DFT results

Compound, Case, Method, Remark, "Median permeation barrier over 5 cells (highest point on the lowest-barrier path through the glass, relative to the free gas) [eV]", "Median percolation barrier for diffusion through 5 glass cells, each measured from its deepest site [eV]"
amorphous SiO2, one HF molecule, rev-vdW-DF2 on r2SCAN+rVV10 geometries, "not checked against measurements; a learned potential made the glass; in some cells a lower path may be missing, or one of the path's saddles is unconfirmed, so the barrier may be too low", 0.11, 0.50